Simulation summary

Task: estimate the DFT (PBE) result for niobium iron antimonide half-Heusler.
Answer: volume per atom 17.6 A^3/atom

Task: estimate the DFT (PBEsol) result for GeSiO$_4$ in Cmmm, No. 65.
Answer: heat of formation -2.28 eV/atom